DFT results

According to hybrid DFT (HSE06), Y2GeMoO8 [I-4] has an enthalpy of formation of -2.7 eV per atom. According to DFT-PBEsol, Cd1 I1 O2 Sb1 [No. 11] has an electron effective mass of 0.46 m₀. According to MACE-MPA-0+D3(BJ) (machine-learned potential), As1 P1 S8 Sc2 [No. 1] has a VRH shear modulus G of 14.94 GPa, a Young's modulus E in the Hill approximation of 38.47 GPa, a highest Gamma-point phonon wavenumber of the calculated cell of 563.4 cm^-1, a ΔH$_{mix}$ relative to ScPS$_4$ (P$\bar{1}$) and ScAsS$_4$ (P$\bar{1}$) of 4.089 meV per atom and a Poisson's ratio from the Hill-averaged bulk and shear moduli of 0.287. According to B3LYP, As2 Ga7 P3 Sb2 [No. 160] has a calculated direct gap E$_g$,dir of 0.514 eV.